Task: estimate the r2SCAN+rVV10 result for a freestanding HfO2 membrane with (010) faces and 4 cation layers, derived from the antipolar orthorhombic Pbca polymorph (clean slab, indexed to a 10.0 × 5.2 × 5.0 Å bulk cell) (remark: not checked against measurements; it may have no barrier to the lower form; only metastable).
Answer: cation-plane spacing d(1–2), numbered from the outermost plane, mean of top and bottom 2.489 Å and cation-plane spacing d(2–3), numbered from the outermost plane, mean of top and bottom 2.639 Å

Q: What does r2SCAN+rVV10 give for a vacuum-separated Hf0.5Zr0.5O2 (111) slab containing 5 cation layers and constructed from the monoclinic structure (space group P21/c) (6 H2O adsorbed on each side of the slab per 49 Å² cell, alternating Hf and Zr cation planes) (remark: not checked against measurements; some molecules are loosely bound and turn easily; sensitive to the arrangement of H)?
A: The out-of-plane distance between metal-ion layers 1 and 2, numbered from the termination with the higher vacuum level is 2.828 Å, the out-of-plane distance between metal-ion layers 2 and 3, numbered from the termination with the higher vacuum level is 2.835 Å, the out-of-plane distance between metal-ion layers 3 and 4, numbered from the termination with the higher vacuum level is 2.834 Å and the out-of-plane distance between metal-ion layers 4 and 5, numbered from the termination with the higher vacuum level is 2.829 Å.

Q: What does r2SCAN+rVV10 give for a slab model of the orthorhombic Pca21 ZrO2 (101) surface (free-standing, 8 cation layers) (polarization along c, 1 F⁻ adsorbed on the positive surface and 1 O replaced by F on the negative surface per 37 Å² cell) (remark: not checked against measurements)?
A: The cation-plane spacing d(1–2), numbered inwards from the face at the positive end of the polarisation is 1.674 Å, the cation-plane spacing d(2–3), numbered inwards from the face at the positive end of the polarisation is 1.838 Å, the cation-plane spacing d(3–4), numbered inwards from the face at the positive end of the polarisation is 1.832 Å, the cation-plane spacing d(4–5), numbered inwards from the face at the positive end of the polarisation is 1.837 Å, the cation-plane spacing d(5–6), numbered inwards from the face at the positive end of the polarisation is 1.794 Å and the cation-plane spacing d(6–7), numbered inwards from the face at the positive end of the polarisation is 1.934 Å.